Calculated properties

| crystal | symmetry | system | theory | remark | result |
|---|---|---|---|---|---|
| orthorhombic FeN2 | Pnnm, orthorhombic | - | MS1 | - | D(E) averaged from about 0.4 eV below to about 0.4 eV above EF 0.484 states/eV per atom; highest spin magnetic moment among all atomic sites 0.000 μ_B |
| hexagonal Hf6RuIn2 | P-62m, hexagonal | - | TM | - | D(E) averaged from about 0.4 eV below to about 0.4 eV above EF 1.014 states/eV per atom |
| tetragonal La4AgGa | P4/mcc, tetragonal | - | r2SCAN+SOC | - | D(E) averaged from about 0.4 eV below to about 0.4 eV above EF 1.236 states/eV per atom |
| monoclinic PtSeTe | C2/m, monoclinic | Br on the Te site (BrTe), 1 out of 12 | r2SCAN | - | D(E) averaged from about 0.4 eV below to about 0.4 eV above EF 0.346 states/eV per atom |
| PtPd5As | P4/mmm | Ga substituting for As, 1 in 4 | r2SCAN+SOC | - | D(E) averaged from about 0.4 eV below to about 0.4 eV above EF 0.736 states/eV per atom |
| monoclinic Ta2Fe7NiRh2 | Pm, monoclinic | two solute atoms far from each other | HSE06 | - | D(E) averaged from about 0.4 eV below to about 0.4 eV above EF 0.535 states/eV per atom; electron spin polarization in an energy window around EF -34.13 %; net spin magnetic moment per cell 39.7 μ_B; highest spin magnetic moment among all atomic sites 2.970 μ_B |
| hexagonal Nb2W5C7 | P-6m2, hexagonal | B on the C site (BC) (site 2 of 4), with 14.3% boron | r2SCAN+SOC | - | D(E) averaged from about 0.4 eV below to about 0.4 eV above EF 0.402 states/eV per atom |
| orthorhombic Sn4Sb2TeSe | Fmm2, orthorhombic | neutral Te antisite on the Sn site (TeSn) (next to 2 Sb, 2 Se and 2 Te), periodic cell with 32 atoms | r2SCAN | - | D(E) averaged from about 0.4 eV below to about 0.4 eV above EF 0.398 states/eV per atom |
| tetragonal ZrCo4P2 | P42/mnm, tetragonal | - | BEEF-vdW | - | D(E) averaged from about 0.4 eV below to about 0.4 eV above EF 1.043 states/eV per atom; electron spin polarization in an energy window around EF -12.64 %; highest spin magnetic moment among all atomic sites 0.395 μ_B |
| Sr2Pt4Ga3Bi | C222 | Sn substituting for Ga (4-fold site), 1 in 9 | PBEsol | - | D(E) averaged from about 0.4 eV below to about 0.4 eV above EF 0.438 states/eV per atom |
| hcp Ag | P63/mmc, hexagonal | substitutional Li dopant (LiAg), with 4.17% lithium | r2SCAN | doubtful | D(E) averaged from about 0.4 eV below to about 0.4 eV above EF 0.230 states/eV per atom |
| orthorhombic Zr4SiC2 | Cmcm, orthorhombic | Cl on the C site (ClC), 1 out of 8 | HISS | - | D(E) averaged from about 0.4 eV below to about 0.4 eV above EF 0.303 states/eV per atom |
| orthorhombic HfW2TiO8 | Imm2, orthorhombic | neutral W-site vacancy (VW) (site 1 of 2), periodic cell with 36 atoms | r2SCAN | - | D(E) averaged from about 0.4 eV below to about 0.4 eV above EF 0.324 states/eV per atom |
| cubic ZrPtIn | F-43m, cubic | neutral Pt-site vacancy (VPt), periodic cell with 24 atoms | SCAN+rVV10 | - | D(E) averaged from about 0.4 eV below to about 0.4 eV above EF 1.008 states/eV per atom |
| orthorhombic YPt2Ge2 | Cmme, orthorhombic | - | optB88-vdW | - | D(E) averaged from about 0.4 eV below to about 0.4 eV above EF 0.509 states/eV per atom |
| cubic Li2RhGa | F-43m, cubic | - | rSCAN | - | D(E) averaged from about 0.4 eV below to about 0.4 eV above EF 0.301 states/eV per atom |
| tetragonal TiCuGeSi | P4/nmm, tetragonal | neutral Cu antisite on the Si site (CuSi), periodic cell with 32 atoms | r2SCAN | - | D(E) averaged from about 0.4 eV below to about 0.4 eV above EF 0.458 states/eV per atom |
| orthorhombic Co2Si | Pnma, orthorhombic | Sn on the Co site (SnCo) (site 1 of 2), 1 out of 16 | HSE06 | - | D(E) averaged from about 0.4 eV below to about 0.4 eV above EF 0.198 states/eV per atom; electron spin polarization in an energy window around EF 15.92 %; net spin magnetic moment per cell 15.26 μ_B; highest spin magnetic moment among all atomic sites 1.890 μ_B |
| rhombohedral Zr2Ti2VN5 | R-3m, rhombohedral | Sn on the Zr site (Sn_Zr), 1 out of 8 | HSE06 | doubtful: the cell isn't fully relaxed | D(E) averaged from about 0.4 eV below to about 0.4 eV above EF 0.276 states/eV per atom |
| rhombohedral La2CuSi | R3m, rhombohedral | - | HSE06 | - | D(E) averaged from about 0.4 eV below to about 0.4 eV above EF 0.571 states/eV per atom |
| Rh3BSn | I4/mcm | Sb substituting for Sn, 1 in 6 | r2SCAN | - | D(E) averaged from about 0.4 eV below to about 0.4 eV above EF 0.441 states/eV per atom |
| orthorhombic TiTa6W5 | Immm, orthorhombic | - | r2SCAN+SOC | - | D(E) averaged from about 0.4 eV below to about 0.4 eV above EF 0.862 states/eV per atom |
| hexagonal Ta2RuAl3 | P63/mmc, hexagonal | - | r2SCAN | - | D(E) averaged from about 0.4 eV below to about 0.4 eV above EF 0.607 states/eV per atom |
| Ba2WInO6 | Fm-3m | La substituting for Ba, 1 in 8 | r2SCAN+D3(BJ)-ATM | doubtful: the average over energy may be far from the value at the Fermi level itself, and can even change the other way | D(E) averaged from about 0.4 eV below to about 0.4 eV above EF 0.592 states/eV per atom |
| rhombohedral Ni6AgS8 | R-3, rhombohedral | Cl on the S site (ClS) (next to 1 Ag and 3 Ni), 1 out of 16 | HSE06 | - | D(E) averaged from about 0.4 eV below to about 0.4 eV above EF 0.346 states/eV per atom |
| tetragonal Pd2NiZn | P4/mmm, tetragonal | - | r2SCAN | - | D(E) averaged from about 0.4 eV below to about 0.4 eV above EF 0.874 states/eV per atom |
| cubic TiIr6Rh | Fm-3m, cubic | - | HSE06 | - | D(E) averaged from about 0.4 eV below to about 0.4 eV above EF 0.611 states/eV per atom |
| tetragonal Ti2Ta5 | I4/mmm, tetragonal | neutral Ti-site vacancy (VTi), periodic cell with 35 atoms | PBEsol | - | D(E) averaged from about 0.4 eV below to about 0.4 eV above EF 1.267 states/eV per atom |
| cubic VF3 | Pm-3m, cubic | - | PBEsol | - | D(E) averaged from about 0.4 eV below to about 0.4 eV above EF 0.589 states/eV per atom; electron spin polarization in an energy window around EF 99.97 %; highest spin magnetic moment among all atomic sites 1.609 μ_B |
| B8 AlP | - | Na on the Al site (NaAl), 1 out of 24 | HSEsol | doubtful | D(E) averaged from about 0.4 eV below to about 0.4 eV above EF 0.196 states/eV per atom |
| hexagonal MgZr6Sn | P-6m2, hexagonal | In on the Sn site (InSn), 1 out of 6 | PBEsol | - | D(E) averaged from about 0.4 eV below to about 0.4 eV above EF 0.932 states/eV per atom |
| ZrMnZn4 | F-43m | neutral Mn-on-Zn antisite, 24-atom cell | r2SCAN | - | D(E) averaged from about 0.4 eV below to about 0.4 eV above EF 0.506 states/eV per atom; electron spin polarization in an energy window around EF -59.25 %; net spin magnetic moment per cell 9.285 μ_B; highest spin magnetic moment among all atomic sites 3.582 μ_B |